When the (230) surface of Mg2GaSbN4 (space group Pmn21, No. 31) is calculated with r2SCAN+rVV10, the surface energy is 1.65 J/m^2.
We ran r²SCAN on the (10-17) surface of Sc8N5 (space group R-3m, No. 166) and found that its surface energy is 1.65 J/m^2.
We ran r²SCAN on the (110) surface of Nb2O2(Se2O5)(SeO3)2 (space group Pc, No. 7) (remark: may be polar) and found that its surface energy is 0.49 J/m^2.
We ran r²SCAN on the (001) surface of Mg2HgZnSe4 (space group I-42m, No. 121) and found that its surface energy is 0.55 J/m^2.
When the (0001) surface of K6PbSe4 (space group P63mc, No. 186) is calculated with r2SCAN+rVV10, the surface energy is 0.30 J/m^2.
We ran r²SCAN on the (105) surface of ThCr2Si2-type LaCo2P2 and found that its surface energy is 1.22 J/m^2.
We ran r²SCAN on the (0001) surface of ZrTiInN (space group P-3m1) and found that its surface energy is 1.92 J/m^2.
We ran r²SCAN on the (21-30) surface of Ti4Rh3 (space group R-3, No. 148) and found that its surface energy is 2.04 J/m^2.
We ran r²SCAN on the (010) surface of HfAsSe (space group Immm) and found that its surface energy is 0.66 J/m^2.
When the (0001) surface of Nb5Al2C3 (space group R-3m, No. 166) is calculated with r2SCAN+rVV10, the surface energy is 2.71 J/m^2.
We ran r2SCAN+rVV10 on the (105) surface of AgGaSnS4 (space group I-4, No. 82) and found that its surface energy is 0.57 J/m^2.
We ran r²SCAN on the (310) surface of zircon-type holmium orthoarsenate and found that its surface energy is 0.92 J/m^2.